Relaxed structures from a DFT study of one Pb atom on free-standing graphene with a divacancy whose 4 rim atoms are replaced by O

They can include metastable forms and reference structures, such as a clean host or a free molecule. Learned potentials proposed many of the starting structures, and made any amorphous part.

A slab (C66O4Pb), relaxed in r2SCAN+rVV10:
71
Lattice="14.7285 0 0 -7.3642 12.7552 0 0 0 14" pbc="T T F"
O -0.572 1.81 5.622
O 5.505 12.336 5.631
C 9.213 0.339 5.707
O 1.851 0.407 5.679
C 4.268 0.365 5.692
C 6.74 0.35 5.698
C 11.747 1.715 5.744
C 1.838 1.783 5.691
C 4.293 1.788 5.703
C 6.757 1.766 5.709
C 9.232 1.755 5.72
C 10.475 2.449 5.737
C 0.625 2.485 5.683
C 3.061 2.493 5.703
C 5.521 2.478 5.711
C 7.993 2.468 5.717
C -1.819 3.894 5.708
C 0.626 3.899 5.696
C 3.066 3.904 5.711
C 5.526 3.897 5.718
C 7.988 3.884 5.722
C 10.455 3.872 5.719
C -0.603 4.617 5.683
C 1.843 4.609 5.707
C 4.3 4.605 5.717
C 6.755 4.597 5.721
C 9.217 4.589 5.716
C 11.671 4.597 5.704
C -3.07 6.02 5.692
C -0.618 6.027 5.68
C 1.834 6.029 5.701
C 4.293 6.018 5.717
C 6.746 6.011 5.718
C 9.207 6.01 5.708
C -1.852 6.741 5.683
C 0.608 6.737 5.687
C 3.061 6.729 5.708
C 5.52 6.719 5.718
C 7.973 6.724 5.711
C 10.425 6.733 5.696
C 3.054 8.142 5.703
C 5.511 8.138 5.713
C 7.956 8.133 5.704
C -4.314 8.156 5.69
C -1.863 8.161 5.681
C 0.599 8.151 5.684
C 1.827 8.85 5.689
C 4.288 8.844 5.71
C 6.73 8.848 5.706
C -3.101 8.88 5.683
C -0.635 8.863 5.68
C 9.176 8.866 5.693
C -5.591 10.264 5.685
C -3.129 10.303 5.683
C -0.641 10.278 5.683
C 1.83 10.267 5.684
C 4.295 10.254 5.701
C 6.734 10.262 5.695
O 7.931 10.939 5.682
C -4.391 11.032 5.682
C -1.882 10.991 5.684
C 0.594 10.979 5.687
C 3.058 10.959 5.688
C 5.518 10.961 5.689
C -1.862 12.403 5.691
C 0.61 12.394 5.695
C 3.076 12.373 5.713
C -4.326 12.455 5.684
C 11.684 0.283 5.761
C 12.956 2.486 5.756
Pb 12.027 1.558 8.378

A slab (C66O4Pb), relaxed in r2SCAN+rVV10:
71
Lattice="14.7285 0 0 -7.3642 12.7552 0 0 0 14" pbc="T T F"
O 1.859 0.407 5.53
O -0.581 1.815 5.534
C 11.682 0.299 5.637
C 4.272 0.368 5.644
C 9.218 0.352 5.646
C 11.743 1.723 5.631
C 4.295 1.794 5.639
C 6.76 1.774 5.644
C 9.236 1.762 5.645
C 5.524 2.485 5.64
C 7.993 2.476 5.645
C 10.482 2.452 5.641
C 12.942 2.491 5.621
C -1.822 3.885 5.643
C 5.528 3.902 5.645
C 7.988 3.892 5.645
C 10.456 3.876 5.647
C -0.598 4.619 5.639
C 4.3 4.609 5.646
C 6.757 4.603 5.647
C 9.217 4.597 5.647
C -3.069 6.022 5.65
C -0.614 6.029 5.64
C 1.838 6.031 5.647
C 4.294 6.025 5.647
C 6.748 6.018 5.648
C 9.209 6.015 5.649
C -1.848 6.744 5.644
C 0.611 6.741 5.647
C 3.066 6.734 5.647
C 5.523 6.727 5.648
C 7.973 6.732 5.649
C 10.429 6.736 5.649
C 3.06 8.149 5.648
C 5.514 8.144 5.648
C 7.957 8.141 5.648
C -4.309 8.162 5.646
C -1.857 8.162 5.647
C 0.604 8.155 5.649
C 4.292 8.85 5.648
C -3.096 8.882 5.647
C -0.628 8.866 5.648
C 1.834 8.856 5.65
C 6.735 8.856 5.648
C 9.181 8.873 5.644
C -5.586 10.269 5.637
C -3.122 10.306 5.644
C 4.298 10.263 5.648
C 6.737 10.273 5.645
O 7.94 10.946 5.64
C -4.384 11.033 5.633
C -1.875 10.996 5.65
C 3.067 10.964 5.649
C 5.524 10.973 5.646
C 0.615 12.403 5.65
C 3.09 12.39 5.644
O 5.505 12.351 5.641
C -4.317 12.456 5.621
C 6.746 0.355 5.651
C 1.839 1.772 5.69
C 0.611 2.481 5.69
C 3.07 2.495 5.672
C 0.622 3.909 5.672
C 3.07 3.909 5.658
C 1.846 4.616 5.659
C 11.668 4.598 5.651
C -0.632 10.283 5.65
C 1.839 10.273 5.651
C 0.601 10.985 5.651
C -1.857 12.406 5.653
Pb 1.248 2.153 8.47

A slab (C66O4Pb), relaxed in r2SCAN+rVV10:
71
Lattice="14.7285 0 0 -7.3642 12.7552 0 0 0 14" pbc="T T F"
C 9.225 0.346 5.691
C 11.684 0.298 5.706
O 1.862 0.405 5.669
C 4.277 0.363 5.684
C 6.752 0.35 5.687
C 11.749 1.719 5.701
O -0.569 1.802 5.743
C 1.847 1.783 5.681
C 4.301 1.789 5.676
C 6.767 1.768 5.681
C 9.243 1.757 5.687
C 10.488 2.447 5.69
C 0.638 2.484 5.7
C 3.073 2.492 5.676
C 5.53 2.479 5.676
C 7.999 2.47 5.681
C 12.947 2.486 5.708
C -1.813 3.879 5.701
C 0.633 3.898 5.695
C 3.076 3.904 5.678
C 5.534 3.897 5.674
C 7.995 3.887 5.678
C 10.463 3.871 5.688
C -0.59 4.612 5.704
C 1.854 4.609 5.685
C 4.309 4.605 5.675
C 6.764 4.598 5.674
C 9.224 4.591 5.681
C 11.676 4.592 5.692
C -3.062 6.016 5.692
C -0.607 6.021 5.7
C 1.844 6.027 5.687
C 4.302 6.019 5.676
C 6.755 6.013 5.673
C 9.216 6.01 5.681
C -1.841 6.738 5.698
C 0.619 6.735 5.695
C 3.073 6.728 5.682
C 5.53 6.72 5.675
C 7.981 6.725 5.676
C 10.436 6.731 5.687
C 0.611 8.15 5.697
C 3.066 8.143 5.686
C 5.52 8.138 5.677
C 7.964 8.135 5.676
C -4.302 8.156 5.689
C -1.85 8.157 5.697
C 4.299 8.843 5.682
C 6.741 8.847 5.675
C -3.09 8.877 5.694
C -0.621 8.861 5.699
C 1.84 8.85 5.694
C 9.187 8.868 5.684
C -5.579 10.263 5.683
C -3.116 10.301 5.692
C -0.626 10.278 5.697
C 1.845 10.268 5.699
C 4.304 10.256 5.692
C 6.743 10.263 5.68
O 7.944 10.939 5.671
C -4.378 11.03 5.687
C -1.869 10.991 5.694
C 0.607 10.98 5.697
C 3.074 10.958 5.701
C 5.531 10.96 5.696
O 5.518 12.345 5.738
C -1.851 12.401 5.689
C 0.622 12.397 5.692
C 3.097 12.384 5.699
C -4.314 12.454 5.682
Pb 14.273 0.285 8.331

A slab (C66O4Pb), relaxed in r2SCAN+rVV10:
71
Lattice="14.7285 0 0 -7.3642 12.7552 0 0 0 14" pbc="T T F"
O 5.806 12.155 5.853
C 5.618 10.91 6.186
O 7.978 10.847 6.306
C 6.786 10.142 6.362
C 6.764 8.776 6.573
C -5.561 10.226 6.58
C 4.341 10.293 6.573
C 5.516 8.118 6.651
C 7.982 8.092 6.672
C 9.2 8.838 6.676
C 4.312 8.866 6.659
C -4.383 11.021 6.724
C 4.284 6.017 6.835
C 6.739 6.004 6.818
C 3.067 6.744 6.83
C 5.513 6.711 6.767
C 7.976 6.702 6.792
C -4.294 8.149 6.791
C -1.845 8.17 6.843
C 0.621 8.175 6.828
C 3.077 8.164 6.77
C -3.085 8.881 6.798
C -0.614 8.879 6.832
C 1.854 8.881 6.785
C -3.114 10.303 6.778
C -0.617 10.293 6.836
C 1.875 10.305 6.818
C -1.87 10.998 6.823
C 3.116 11.012 6.826
C -4.336 12.442 6.837
C 4.253 0.36 6.874
C 6.735 0.36 6.892
C 4.267 1.786 6.918
C 6.735 1.775 6.932
C 3.038 2.49 6.944
C 5.497 2.479 6.923
C 3.048 3.904 6.935
C 5.504 3.896 6.91
C 7.967 3.896 6.947
C 1.832 4.62 6.95
C 4.282 4.604 6.895
C 6.736 4.597 6.896
C 9.197 4.605 6.945
C -3.069 6.036 6.935
C -0.611 6.042 6.941
C 1.836 6.041 6.889
C 9.206 6.01 6.872
C 10.43 6.735 6.867
C -1.845 6.756 6.906
C 0.617 6.756 6.882
C 0.62 11.001 6.862
C -1.867 12.407 6.851
C 0.613 12.417 6.898
O 1.83 0.392 6.951
C 9.212 0.369 6.997
C 1.808 1.778 6.995
C 9.205 1.783 7.044
C 7.965 2.481 6.979
C 0.609 3.912 7.038
C 10.43 3.908 7.024
C -0.608 4.635 7.032
C 11.649 4.623 7.023
C 0.609 2.493 7.105
C 10.431 2.501 7.11
C -1.844 3.918 7.096
C 3.098 12.431 7.107
C 12.868 2.545 7.244
O -0.627 1.847 7.298
C 11.66 1.788 7.309
C 11.616 0.39 7.488
Pb 6.275 12.352 8.147

A slab (C66O4Pb), relaxed in r2SCAN+rVV10:
71
Lattice="14.7285 0 0 -7.3642 12.7552 0 0 0 14" pbc="T T F"
O 5.717 11.316 5.775
Pb 13.244 0.671 5.866
C 5.606 10.659 6.906
C 4.327 10.209 7.409
O 7.961 10.834 7.376
C 11.702 0.451 7.533
C 6.764 10.15 7.517
C 3.115 10.995 7.462
C 3.133 12.451 7.551
C -5.579 10.247 7.719
C 1.875 10.309 7.679
C 9.238 0.375 7.791
C 1.848 8.889 7.844
C 4.299 8.854 7.836
C -0.616 10.308 7.837
C -4.387 11.04 7.779
C -1.869 11.015 7.842
C 0.625 11.012 7.756
C 0.628 12.429 7.795
C -4.333 12.466 7.82
O 1.835 0.417 7.861
C 4.26 0.381 7.88
C 6.747 0.375 7.877
C 11.678 1.809 7.94
C -0.618 8.896 7.919
C -3.117 10.323 7.86
C -1.859 12.426 7.851
C 1.815 1.798 7.984
C 4.276 1.804 7.985
C 6.747 1.788 7.991
C 9.222 1.788 7.975
C 3.046 2.507 8.034
C 5.507 2.495 8.05
C 5.509 8.139 8.026
C -1.85 8.192 8.004
C 0.617 8.19 7.952
C 3.064 8.169 7.957
C 6.743 8.828 7.971
C -3.091 8.904 7.964
C 9.186 8.87 7.962
O -0.621 1.831 8.053
C 0.606 2.505 8.057
C 7.979 2.491 8.058
C 10.441 2.516 8.077
C 12.887 2.557 8.081
C 0.61 3.924 8.128
C 3.053 3.919 8.118
C 1.834 4.633 8.134
C -0.613 6.064 8.133
C 1.832 6.056 8.12
C -1.848 6.779 8.112
C 0.615 6.776 8.076
C 3.062 6.757 8.106
C 7.964 8.139 8.081
C -4.303 8.18 8.056
C -1.837 3.936 8.174
C 5.511 3.91 8.151
C 7.974 3.908 8.178
C 10.432 3.925 8.194
C 4.286 4.62 8.161
C 6.741 4.613 8.206
C 9.198 4.628 8.218
C 11.652 4.642 8.199
C -0.605 4.655 8.17
C 4.283 6.035 8.166
C 6.738 6.027 8.225
C 9.201 6.041 8.217
C -3.072 6.061 8.177
C 5.512 6.736 8.172
C 7.968 6.739 8.202
C 10.425 6.765 8.169

A slab (C66O4Pb), relaxed in r2SCAN+rVV10:
71
Lattice="14.7285 0 0 -7.3642 12.7552 0 0 0 14" pbc="T T F"
C 4.353 1.785 5.839
O 1.948 0.408 5.937
C 4.329 0.357 5.911
C 6.787 1.768 5.899
C 3.145 2.498 5.886
C 5.564 2.486 5.857
C 8.002 2.479 5.948
C 5.547 3.907 5.896
C 6.771 4.614 5.944
C 6.776 0.346 5.959
C 1.938 1.812 6.014
C 3.093 3.904 5.996
C 7.997 3.9 5.968
C 4.318 4.614 5.963
C 6.761 6.03 6.019
C -4.249 12.44 5.979
C -1.814 12.39 5.974
C 9.222 0.349 6.11
C 9.226 1.761 6.055
C 9.22 4.608 6.074
C 4.31 6.025 6.053
C 9.215 6.027 6.097
C 3.074 6.715 6.139
C 5.535 6.734 6.063
C 7.985 6.744 6.075
C 5.527 8.152 6.145
C 7.971 8.155 6.133
C -3.087 10.29 6.115
C -0.608 10.262 6.138
C -4.342 11.025 6.09
C -1.843 10.98 6.076
C 0.619 10.97 6.128
C 0.634 12.389 6.055
C 10.439 2.466 6.208
C 10.438 3.89 6.199
C 1.846 4.568 6.186
C -3.062 6.018 6.248
C 1.849 5.996 6.206
C 10.44 6.737 6.164
C -1.834 8.138 6.235
C 0.618 8.124 6.234
C 3.071 8.135 6.18
C -4.29 8.161 6.166
C -0.608 8.842 6.215
C 1.845 8.836 6.204
C -3.069 8.867 6.178
C 4.302 8.851 6.192
C 6.747 8.866 6.165
C 9.2 8.88 6.16
C -5.55 10.273 6.165
C 1.852 10.258 6.188
C 6.746 10.286 6.241
C 3.075 10.961 6.23
O 7.957 10.96 6.219
C 3.087 12.389 6.24
C 11.662 4.597 6.318
C -1.829 6.715 6.309
C 0.622 6.7 6.281
C 4.306 10.266 6.265
C 5.534 10.979 6.332
C 11.636 0.335 6.432
C 0.736 2.366 6.366
C 0.645 3.814 6.393
C -0.6 5.976 6.38
C 11.64 1.75 6.518
C -0.593 4.55 6.532
O 5.499 12.383 6.503
C -1.868 3.893 6.623
C 12.68 2.556 7.097
Pb 0.133 0.678 7.835
O 13.277 2.129 8.161

A slab (C66O4Pb), relaxed in r2SCAN+rVV10:
71
Lattice="14.7285 0 0 -7.3642 12.7552 0 0 0 14" pbc="T T F"
Pb 14.069 0.926 5.887
C 0.799 2.517 6.428
O 1.952 0.453 6.644
C 1.969 1.865 6.683
C 0.67 3.887 6.811
C -4.281 12.466 6.922
C 3.154 2.524 6.995
C -0.584 4.56 7.04
C 1.868 4.614 7.021
C 4.302 0.372 7.06
C 4.344 1.801 7.1
C 3.109 3.93 7.075
C -0.607 5.986 7.106
C 0.612 6.718 7.143
C -3.12 10.302 7.125
C -4.379 11.044 7.059
C 5.552 2.495 7.232
C -1.82 3.851 7.249
C 4.323 4.628 7.218
C 11.672 4.577 7.242
C -3.07 6.006 7.177
C 1.848 6.024 7.161
C -1.843 6.716 7.155
C 10.43 6.735 7.208
C -1.856 8.142 7.169
C 0.598 8.134 7.221
C -4.311 8.164 7.181
C -0.632 8.848 7.206
C -3.095 8.875 7.156
C 9.18 8.89 7.219
C -5.582 10.288 7.172
C -0.638 10.267 7.243
C -1.874 10.987 7.177
C -1.847 12.4 7.19
C 6.743 0.351 7.292
C 6.764 1.773 7.302
C 5.545 3.914 7.266
C 7.988 3.9 7.346
C 10.443 3.878 7.35
C 6.766 4.618 7.321
C 9.216 4.606 7.33
C 4.306 6.038 7.282
C 6.755 6.035 7.326
C 9.207 6.026 7.277
C 3.069 6.731 7.266
C 5.529 6.741 7.333
C 7.977 6.749 7.302
C 3.053 8.142 7.338
C 7.957 8.161 7.291
C 1.822 8.84 7.321
C 6.732 8.873 7.347
C 0.587 10.971 7.343
O 7.93 10.978 7.28
C 9.2 1.758 7.428
C 7.98 2.48 7.361
C 10.427 2.454 7.445
C 5.514 8.157 7.371
C 4.282 8.848 7.405
C 1.82 10.256 7.398
C 6.722 10.292 7.387
C 0.597 12.39 7.373
C 9.185 0.344 7.461
C 4.275 10.255 7.498
C 3.04 10.95 7.507
C 5.499 10.965 7.535
C 11.647 1.726 7.585
C 3.044 12.374 7.556
C 11.606 0.305 7.661
C 12.882 2.469 7.675
O 5.448 12.341 7.731
O -0.816 1.833 8.113

A slab (C66O4Pb), relaxed in r2SCAN+rVV10:
71
Lattice="14.7285 0 0 -7.3642 12.7552 0 0 0 14" pbc="T T F"
Pb 14.264 0.273 5.672
C 9.225 0.347 8.308
C 11.684 0.298 8.296
O 1.862 0.405 8.327
C 4.277 0.364 8.313
C 6.752 0.351 8.31
C 11.749 1.719 8.301
O -0.569 1.803 8.261
C 1.847 1.784 8.318
C 4.301 1.79 8.32
C 6.767 1.768 8.315
C 9.243 1.757 8.311
C 10.488 2.448 8.309
C 0.637 2.485 8.302
C 3.073 2.493 8.322
C 5.53 2.48 8.319
C 7.999 2.47 8.315
C 12.947 2.487 8.295
C -1.813 3.88 8.301
C 0.633 3.899 8.306
C 3.076 3.905 8.32
C 5.534 3.898 8.322
C 7.995 3.887 8.317
C 10.463 3.871 8.311
C -0.59 4.613 8.298
C 1.854 4.61 8.316
C 4.309 4.605 8.322
C 6.764 4.598 8.321
C 9.224 4.592 8.315
C 11.676 4.592 8.307
C -3.062 6.017 8.306
C -0.607 6.022 8.301
C 1.844 6.027 8.313
C 4.302 6.019 8.321
C 6.755 6.013 8.322
C 9.216 6.01 8.315
C -1.841 6.738 8.302
C 0.619 6.735 8.306
C 3.073 6.729 8.317
C 5.53 6.721 8.322
C 7.981 6.726 8.319
C 10.436 6.732 8.31
C 3.066 8.143 8.313
C 5.52 8.138 8.32
C 7.964 8.135 8.32
C -4.302 8.157 8.308
C -1.85 8.157 8.302
C 0.611 8.15 8.304
C 4.299 8.844 8.316
C 6.741 8.847 8.322
C -3.09 8.878 8.305
C -0.621 8.862 8.302
C 1.84 8.851 8.306
C 9.187 8.868 8.313
C -5.579 10.264 8.315
C -3.116 10.302 8.306
C -0.626 10.278 8.302
C 1.845 10.269 8.301
C 4.304 10.256 8.307
C 6.742 10.263 8.319
O 7.944 10.939 8.328
C -4.378 11.031 8.31
C -1.87 10.991 8.305
C 0.607 10.98 8.302
C 3.074 10.959 8.299
C 5.531 10.96 8.303
O 5.518 12.346 8.263
C -1.851 12.402 8.308
C 0.622 12.398 8.306
C 3.097 12.385 8.301
C -4.315 12.454 8.314
